First-principles data

r²SCAN predicts that Co diffusion along the coincidence interface between Cu (111) and the O-terminated (0001) face of α-quartz SiO2 (lattices matched 4:1 by surface cells, in-plane rotation 0°, SiO2 lattice strained to fit by 2.8% and 2.8%) (remark: this method missed its lab check; an idealized interface; may depend on the cell's width) has a cobalt interstitial or interstitialcy migration barrier in the [-101] direction of 0.58 eV.

harmonic transition-state theory on r2SCAN+rVV10//rev-vdW-DF2 predicts that the reaction Rh(acac)(cod)* → Rh(acac)* + cod* on Rh(111) precovered with 4.5 C2H5 per nm² (1.57 nm² cell, acac: acetylacetonate, cod: 1,5-cyclooctadiene) (remark: the same calculation in rev-vdW-DF2 missed its lab check on clean surfaces' barriers; the slab's lower magnetic state isn't used; may be too fast, as any rise to the separated fragments isn't counted) has a base-10 logarithm of the forward reaction rate constant in s⁻¹ at 200 °C of -13.1, a base-10 logarithm of the forward reaction rate constant in s⁻¹ at 300 °C of -8.4, a base-10 logarithm of the forward reaction rate constant in s⁻¹ at 400 °C of -5.1 and a log10 of the reactive sticking probability at 300 °C, assuming no blocking by the layer of -18.1.

HSE predicts that a substitutional Au impurity at the Zn site (Au_Zn) in zinc selenide (charge-state-specific ground-state geometry) (remark: not checked against measurements) has a diagonal component of the isotropic elastic dipole tensor, P11 = P22 = P33 (charge state -1, EF at VBM, positive for lattice expansion) of 2.2 eV.

ωB97M-V//ωB97X-D3(BJ) gives a ligand-exchange intermediate for Mo(CH2CHCH2)4(g) + AlH3(g) → MoH(CH2CHCH2)3(g) + AlH2(CH2CHCH2)(g) (S = 0, new bonds formed and old bonds not yet broken) (remark: not checked against measurements) a ΔH_298 with respect to the isolated reactants of -68.0 kJ mol⁻¹.

harmonic transition-state theory on RPBE//rev-vdW-DF2 predicts that the dissociation of adsorbed N2O into adsorbed N2 and O on Pt(111) has a log10 of the reverse rate constant in s⁻¹ at 300 °C, per site at unit coverages of -5.4 and a log10 of the reaction probability per incident gas molecule at 300 °C of -11.7.

r2SCAN molecular dynamics predicts that the recoil ejection of Al from the surface of clean AlN(10-10) (15.51 eV recoil of an Al lying 0.21 Å below the topmost atom (3 Al-N bonds to the surface) at 25° to the outward normal, random open azimuth, 0.93 nm² supercell, 0 K, one trajectory) has an Al rise (t = 6.11 fs) of 0.57 Å, an Al rise (t = 11.86 fs) of 1.06 Å, an Al rise (t = 18.24 fs) of 1.55 Å, an Al rise (t = 25.38 fs) of 2.02 Å, an Al rise (t = 34.5 fs) of 2.56 Å and an Al rise (t = 43.03 fs) of 3.00 Å.

HSE06+D3(BJ)//r2SCAN+rVV10 predicts that a cluster of 4 cobalt atoms on the (101) face of α-cristobalite SiO2 bearing 4.9 silicon-hydrogen bonds per square nanometer (lowest-energy structure found, unreacted with the surface) (remark: the same calculation in r2SCAN+rVV10 missed its lab check; rests on an intact structure that is metastable against reacting with the surface) has an energy per atom to break the cluster up completely into isolated adatoms on the surface of 1.48 eV, a mean adsorption energy per atom relative to free atoms (positive = exothermic) of 1.55 eV and a ΔE of fission into supported clusters of size 2 and 2 of 2.21 eV.

HSE06 on r2SCAN geometries gives an In atom (bonded to 6 O; 3.99 Å from the defect) at interstitial H (charge -1; as a hydroxyl; nearest metals Ga at 2.4 Å, Ga at 2.5 Å, In at 2.5 Å, Ga at 3.3 Å and Ga at 3.5 Å) in amorphous In-Ga-Zn-O (In:Ga:Zn = 1:4:1) (remark: such values missed their lab check, which had only other elements; a learned potential made the glass; the structure isn't a minimum in HSE06; metals trap two of the electrons, and in HSE06 such forms are almost never as stable as charge +1; includes a lasting rearrangement of the glass; the sign means little, as η is near 1) a ¹¹⁵In quadrupolar coupling constant C_Q of 112 MHz.

transition-state theory on r2SCAN+rVV10 gives the reaction O-Sn(tBu)(NMe2)2* + H2O → O-Sn(tBu)(NMe2)(OH)* + HNMe2 (co-reactant's ligand exchange; following O-H* + Sn(tBu)(NMe2)3 → O-Sn(tBu)(NMe2)2* + HNMe2; the grafted Sn is bonded to one O and one OH of the surface) on β-phase Ga2O3(010) surface after hydroxylation, with areal densities of 5.8 nm⁻² for terminal OH and 5.8 nm⁻² for bridging OH (A = 1.37 nm² per surface cell) (remark: this method missed its lab check on barriers; a higher saddle may lie on the way; a lower path may exist; the barrier may be largely the molecule's release from another site) a common logarithm of the rate constant in s⁻¹ for the adsorbed reactant to cross the barrier at 300 °C of 5.5 and a common logarithm of the rate constant in s⁻¹ for the adsorbed reactant to cross the barrier at 400 °C of 6.7.

r2SCAN+rVV10 predicts that GaN in the flat-layer P6_3/mmc-type hexagonal structure (planarity imposed), with Ca on 16.7% and Zr on 16.7% of cation sites (film constrained in plane to the (0001) net of the wurtzite phase, equibiaxial strain +2%, alloy modeled by one Ga32Ca8Zr8N48 SQS) has an average effective coordination number of Ga of 3.4, a mean bond distance of Ga to its bonded neighbours of 1.931 Å, an average effective coordination number of Ca of 4.5, a mean bond distance of Ca to its bonded neighbours of 2.267 Å, an average effective coordination number of Zr of 4.2 and a mean bond distance of Zr to its bonded neighbours of 2.088 Å.

r²SCAN predicts that Ag diffusion via vacancies in palladium silicide (P-62m) (substitutional on the Pd site, paired with V_Pd) has a net Bader charge of the Ag atom in the transition state of 0.04 e, a μ(Ag) at the transition state of 0 Bohr magnetons, a defect relaxation volume in the saddle-point configuration of 6.4 Å³, a minimum Ag-Si distance at the transition state of 2.57 Å and a minimum Ag-Pd distance at the transition state of 2.78 Å.

harmonic transition-state theory on rev-vdW-DF2 gives the reaction HCOOH* → HCO* + OH* on Ru(0001) precovered with 1.3 dmbd per nm² (1.59 nm² cell, dmbd: 2,3-dimethylbutadiene) (remark: this method missed its lab check on clean surfaces' barriers; any barrier to entering the layer is left out) a log10 of the reactive sticking probability at 300 °C, assuming no blocking by the layer of 0.0.

PBEsol ΔSCF on r2SCAN+rVV10 geometries predicts that an Al atom (bonded to 3 Cl, and to O of the surface) of intact adsorbed AlCl3 on β-Si3N4 (0001) with surface densities of 6.0 nm⁻² for OH and 6.0 nm⁻² for NH (surface coverage 0.67 nm⁻²) (remark: not checked against measurements; the surface is metastable, as it has a lower form; a bond of the surface opens) has an Al 2p3/2 binding energy shift relative to Al bonded to 3 Cl in gas-phase AlCl3 of -2.28 eV.

r2SCAN on HSE06 geometries predicts that Ir on Al's site in α-Al2O3 (R-3c) (charge +2, spin 1, about C1 symmetry, nucleus: O with 3 Al at 1.93 to 2.11 Å and 1 Ir at 1.94 Å, 1.94 Å from the atom with the most spin) has a ¹⁷O quadrupolar coupling constant CQ of -3.93 MHz and an integrated spin magnetization in the atom's Voronoi volume of 0.111 electrons.

RPBE on rescaled rev-vdW-DF2 geometries gives outward diffusion of H at the Mo(111) surface (the most weakly bound atom of an adsorbed layer of 9.7 H atoms/nm² (5 per cell), with the others left on the surface, from its most stable site 2.15 to 4.3 Å deep to that up to 2.15 Å deep) (remark: not checked against measurements) an Ea (overall, without ZPE) of 0.17 eV.

r2SCAN+rVV10 predicts that a single Fe adatom on bare GaN(10-10) (remark: this method missed its lab check on barriers; a lower site may have been missed; the adatom is metastable, as it's lower once it enters or rearranges the surface) has an Ea for hopping along the fast-diffusion direction of 0.417 eV and an adatom migration barrier for hopping in the second most favorable direction of 1.444 eV.

r2SCAN on HSE06 geometries predicts that Mg on Si's site next to interstitial C in 4H-SiC (P63mc) (4H polytype, charge -1, spin 1/2, on the quasi-cubic site of Si, about Cs symmetry, nucleus: Si with 5 C at 1.85 to 1.95 Å, 1.95 Å from the atom with the most spin) (remark: the isotropic part lacks core polarization) has a ²⁹Si isotropic hyperfine coupling constant of 32.5 MHz and an anisotropic ²⁹Si hyperfine constant b (A∥ = a + 2b) of -2.45 MHz.

LC-ωPBE-D3(BJ)/SMD//B3LYP-D4 with no outer waters and a literature proton hydration energy gives the proton dissociation step [Co(C2H7O7P2)(H2O)4]^2+ <=> [Co(C2H6O7P2)(H2O)4]^+ + H^+ in water (ligand, in any protonation state: 1-hydroxyethane-1,1-diphosphonate) (remark: the same calculation in ωB97M-V/SMD missed its lab check; the method's mean absolute error on like measurements is 4.1 log units) a dissociation constant (pKa, 25 °C) of -7.0.

ωB97M-V/SMD//B3LYP-D4 predicts that the reaction of H2O2 with SiF3–OSiH3 (model compound for SiO2) in water that cleaves the Si–O linkage but not the reagent's O–O bond (associative pathway, 3 additional explicit waters, etchant concentration 1 mol/L) (remark: this method missed its lab check) has a gas-phase electronic energy term in the Gibbs free energy barrier ΔG‡ at 25 °C of 5.4 kJ mol⁻¹, a continuum solvation contribution to ΔG‡ at 25 °C of -8.2 kJ mol⁻¹, a zero-point vibrational energy (ZPVE) contribution to the Gibbs energy of activation at 25 °C of 2.6 kJ mol⁻¹, a thermal enthalpy component of the free energy barrier at 25 °C of -3.9 kJ mol⁻¹ and a -TΔS term in the Gibbs free energy barrier at 25 °C of 62.2 kJ mol⁻¹.

r²SCAN predicts that O vacancy with added N near the amorphous HfO2/amorphous InGa3Zn2O8 interface (1.4 Å deep in a-InGa3Zn2O8, measured from interface 1) (remark: one site in one model; includes a wider rearrangement of the stack; a lower state of another sort isn't counted; a lower structure may be missing; the passivant doesn't stay bonded at the defect; its depth differs with its charge; not checked against measurements) has a binding energy Eb referenced to an isolated N atom, positive for a bound state, for the Fermi level at the valence band maximum of amorphous InGa3Zn2O8 of 7.03 eV and a binding energy with respect to atomic N (positive = exothermic binding) at EF = EV + Eg/2 of amorphous InGa3Zn2O8 of 4.47 eV.

RPBE ΔSCF on r2SCAN+rVV10 geometries gives a Ta atom (bonded to 4 N, and to 2 Si of the surface) of intact adsorbed Ta(NtBu)(NEt2)3 on clean C54-TiSi2(001) slab (surface coverage 0.64 nm⁻²) (remark: not checked against measurements; the thin slab distorts; the surface is metastable, as it has a lower form; partly dissociated, with a bond stretched by over 18%; at best metastable, as a reacted form is lower; a bond of the surface opens; less sure for a transition metal in a compound) a core-level Ta 4f7/2 binding-energy shift (relative to Ta bonded to 4 N in gaseous Ta(NtBu)(NEt2)3, after adding the adsorbate-free surface's work function) of -1.12 eV.

rev-vdW-DF2//r2SCAN+rVV10 predicts that germanium (100) surface, initially bare with p(2×2) buckled dimers, with 9.4 × 10¹⁴ I atoms/cm² adsorbed (surface area of 1.28 nm² per cell) (remark: a rebuilt layer, which a real surface needn't reach; r2SCAN+rVV10 missed its lab check on level shifts) has a ΔE_vac vs. the unmodified surface (referenced to the potential deep in the slab) of 1.02 eV.

rev-vdW-DF2 gives Si2H6(ads) → SiH3SiH2(ads) + H(ads) on iPr-dad-precovered (0.6 nm⁻²) Ni/Si-terminated NiSi(111) (1.54 nm² cell, iPr-dad: 1,4-diisopropyl-1,4-diazabutadiene) (remark: this method missed its lab check on clean surfaces' barriers; an adsorbed state may be short-lived) an activation barrier relative to the adsorbed reactant of 0.05 eV.

rev-vdW-DF2 gives an ordered monolayer of the carboxylic acid C7HF5O2 (R-COOH → RCOO* + H*, R = pentafluorophenyl, H* on a surface anion) on unmodified ZrO2(-111) in the monoclinic phase (3.38 molecules/nm², 3 per cell) (remark: this kind of calculation missed its lab check; such changes were mostly too negative) a surface-dipole contribution to the work function change on coating (vacuum-level step, no band bending) of -0.13 eV.